Computed values

K4H3F (I4/mmm, no. 139); DD-r2SCANH+SOC; computed band gap: 6.84 eV
HfNbPd (P4/nmm, no. 129); DFT (PBEsol) (remark: doubtful); Drude plasma energy (mean over directions): 4.094 eV; Drude plasma energy (in the basal plane): 4.162 eV
6H-SiC (P63mc), +1% biaxial strain in the (10-10) plane, other dimensions held; LC-ωPBE; computed band gap: 7.72 eV; vs lab value: unstrained SiC (6H, P63mc): band gap = 3.03 eV (0 K, indirect)
RbSnH (P21/m); DFT (r2SCAN); volume: 30.7 Å³/atom
Ga2Al3PSb4 (R3m); DFT (r2SCAN); volume: 27.3 Å³/atom
rhenium nitride tetrachloride (ReNCl4) (I4, no. 79); hybrid DFT (HSE06); computed band gap: 1.90 eV
La2LiCuZn4 (Amm2); DFT (r2SCAN); energy of formation: -0.26 eV/atom
BaMgPd2Ag2 (P-3m1); AM05; volume: 22.3 Å³/atom
Mg4LaCd (P4/mmm, no. 123); OFR2; energy of formation: -0.08 eV/atom
FeAlH6 (R-3); DFT (r2SCAN); lowest optical phonon at the zone centre (negative if imaginary): 198.4 cm⁻¹
Ca3BAsO3 (P63/mmc, no. 194); DFT-LDA; energy of formation: -2.61 eV/atom
TaCo2Ga (Fm-3m, no. 225), -3.6% (001) biaxial strain; v2-sregTM; net moment: 0.50 μB/atom